Simulation summary

Calculations on an unsupported (001) nanosheet comprising 6 cationic layers of orthorhombic Pca21-HfO$_{2}$ (polar axis c, each 1 by 2 cell of 52 Å² takes up 2 OH⁻ on the positive face and as many H⁺ on the negative, and has 1 O vacancy plus mid-film doping with 2 Sm for Hf) with r²SCAN+rVV10 (remark: not checked against measurements; the doped film is only metastable) yield a mean effective coordination number of Sm of 5.9, a mean bond length of Sm of 2.301 Å, a mean Bader charge of Sm of 2.12 e, a shortest distance from Sm to Sm of 3.48 Å, a shortest distance from Sm to O vacancy of 1.86 Å and a mean change in the bond vectors far from the dopants of 0.15 Å.